According to r²SCAN+rVV10, monoclinic In4 S2 Se3 (312̄) (space group C2/m) (top layer S, then In₄Se₃) has a surface energy of 0.48 J/m2.
According to DFT (r2SCAN), the (010) surface of InAl3N4 (space group Cm) (ending in InAl3N4 over InAl3N4) has a surface energy of 1.95 J/m2.